polar orthorhombic (Pca21) HfO2 with N on 3.12% of the anion sites and compensating vacancies on 1.56% of the O sites, (001) film at -2% biaxial strain, Hf32O61N2 cell, single domain, axis 1 the long one and 3 along the polarization as counted from fluorite / r2SCAN meta-GGA (remark: not checked against measurements) / piezoelectric constant d33,f of a clamped film (along its normal) -0.87 pm/V